First-principles data

1. Ru(0001) (clean surface), (2,4-dimethylpentadienyl)(ethylcyclopentadienyl)ruthenium adsorbed on a full inhibitor layer of bis(dimethylamino)dimethylsilane (bound by SiMe2(NMe2)2 → SiC6H17N2* + ½ H2; 1.9 per nm²), cell footprint 1.57 nm²: optB88-vdW//r²SCAN+rVV10 (remark: not checked against measurements) adsorption energy of the intact molecule, negative when bound -0.95 eV
2. W(110) (clean surface), benzoic acid adsorbed, cell footprint 1.13 nm²: r²SCAN+rVV10 adsorption energy of the intact molecule, negative when bound -4.40 eV
3. amorphous Al2O3 with 7.2 OH per nm², BCl3 adsorbed, 1.11 nm² cell: rev-vdW-DF2//r²SCAN+rVV10 (remark: not checked against measurements; includes a surface proton's move; one patch of a glass that a learned potential made; the slab has a lower form) adsorption energy of the intact molecule, negative when bound -1.60 eV
4. bare Cu(111), tetrakis(dimethylamido)zirconium adsorbed, 0.88 nm² cell: r²SCAN+rVV10 (remark: crowded by its periodic images) adsorption energy of the intact molecule, negative when bound -2.07 eV
5. clean (100) surface of TiN, C6H6 adsorbed, cell footprint 1.16 nm²: r²SCAN+rVV10 (remark: not checked against measurements) adsorption energy of the intact molecule, negative when bound -0.78 eV
6. amorphous HfO2 with 6.7 OH per nm², Mo(CO)6 adsorbed, 1.19 nm² cell: HSE06-D3(BJ)//r²SCAN+rVV10 (remark: not checked against measurements; one patch of a glass that a learned potential made) adsorption energy of the intact molecule, negative when bound -0.97 eV
7. amorphous SiO2 with 4.1 OH per nm², Mo(C6H6)2 adsorbed on a full inhibitor layer of (dimethylamino)trimethylsilane (bound by SiMe3(NMe2) + H* → SiC3H9* + C2H7N; 2.8 per nm²), less one molecule per cell,, 1.45 nm² cell: optB88-vdW//r²SCAN+rVV10 (remark: not checked against measurements; a structure isn't fully relaxed; one patch of a glass that a learned potential made; the slab has a lower form) adsorption energy of the intact molecule, negative when bound -0.94 eV
8. amorphous Si3N4 with 4.3 NH2 and 4.3 NH per nm², WOCl4 adsorbed, 1.16 nm² cell: r²SCAN+rVV10 (remark: not checked against measurements; includes a surface proton's move; one patch of a glass that a learned potential made; the slab has a lower form) adsorption energy of the intact molecule, negative when bound -1.95 eV